trigonal Bi2Sb4Te3 [P-3m1], NM calculation; r²SCAN; density 6.95 g/cm³; cohesive energy 2.53 eV/atom; states at Fermi level 0.049 per eV per atom
trigonal CsCu3S2 [P-3m1]; r2SCAN+rVV10; density 4.09 g/cm³; energy above competing phases 15 meV/atom; cohesive energy 3.81 eV/atom
MgIn(CN2)N [R3m]; r²SCAN; density 4.59 g/cm³; cohesive energy 4.75 eV/atom
orthorhombic MoTi [Cmmm]; PBE; density 7.48 g/cm³; energy above competing phases 13 meV/atom; cohesive energy 5.87 eV/atom; states at Fermi level 1.20 per eV per atom
LiMgPdSn-type CoFeGeMn; r²SCAN; density 8.82 g/cm³; cohesive energy 4.20 eV/atom; states at Fermi level 0.481 per eV per atom
trigonal Bi2CaFO2 [P-3m1]; r2SCAN+rVV10; density 7.21 g/cm³; energy above competing phases 91 meV/atom; cohesive energy 4.42 eV/atom
hexagonal B6CaSc2 [P6/mmm]; r²SCAN; density 3.35 g/cm³; energy above competing phases 53 meV/atom; cohesive energy 5.93 eV/atom; states at Fermi level 0.20 per eV per atom
tetragonal N3ScTi2 [I4/mmm]; r²SCAN; density 5.03 g/cm³; energy above competing phases 26 meV/atom; cohesive energy 6.63 eV/atom; states at Fermi level 0.35 per eV per atom